Computed values

formula, space group, system, functional, remark, result
SiCl3OC(CH3)(CHC(CH3)(O)) on an IrSi(011) surface with an outermost Si layer (Miller indices for b < a < c), -, -, rev-vdW-DF2, "this method missed its lab check on binding energies; a lower, chelated state may have been missed", harmonic free energy of adsorption at 10 Pa and 200 °C -0.66 eV; harmonic free energy of adsorption at 10 Pa and 300 °C -0.35 eV; harmonic free energy of adsorption at 10 Pa and 400 °C -0.05 eV
clean Ge(111) 2×2 surface with Ge adatoms, -, "reaction B2H6(g) → BH3* + BH3(g) (dissociative adsorption; one BH3 stays on the Ge rest atom) at an adatom and the nearest rest atom (bare Ge and bare Ge), A = 1.66 nm² per surface cell", r2SCAN+rVV10, not checked against measurements, E_ads of the unreacted molecule (negative = bound) -0.29 eV; reaction energy with both reactants and products at infinite separation 0.89 eV
diamond cubic Si, Fd-3m, "Pd on Si's site next to interstitial H, charge 0, spin 1/2, about C1 symmetry, nucleus: Pd with 1 H at 1.66 Å and 4 Si at 2.33 to 2.44 Å, part of the defect, 2.41 Å from the atom with the most spin", PBEsol on HSE06 geometries, -, atomic spin population (Voronoi partitioning) 0.155 electrons
the gas-phase dissociative ionization e⁻ + Te(tBu)F → Te(tBu) + F⁺ + 2 e⁻, -, -, ωB97M-V//ωB97X-D3(BJ), not checked against measurements, 0 K thermochemical threshold energy 21.04 eV